Computed values

| compound | symmetry | functional | result |
|---|---|---|---|
| FeRbIO6 | P312 | DFT-r2SCAN | sizes of spin moments (with spin-orbit coupling, Fe) 1.67 μB; net spin moment (with spin-orbit coupling) 2.00 μB per formula unit |
| ScPt2In intermetallic | P4/mmm | DFT-r2SCAN | field gradient Vzz (Pt) -11.6 ×10²¹ V/m²; field gradient's asymmetry (Pt) 0.01 |
| CsAuBr2F | I4/mmm | r2SCAN shifted to the HSE06 gap + SOC | refractive index at long wavelengths 5.63; refractive index at 589 nm 1.03 |
| PdSi on AlGaN2(0001) | - | DFT-r2SCAN | interface energy 1.02 J/m² |